First-principles data

monoclinic La4Bi2AsN2 in C2/m, substitutional antimony impurity at the bismuth site (Sb_Bi), 1 out of 6 / DFT-r2SCAN / ΔE_sub: -0.21 eV
tetragonal Ta4AlGe in I422 / DFT-PBEsol / minimum optical phonon frequency ω_min at the Γ point (imaginary modes negative): 94.27 cm^-1